Calculated properties

LDA run on PbPdCl6 in R-3m, #166 finished: computed minimum direct band gap = 0.718 eV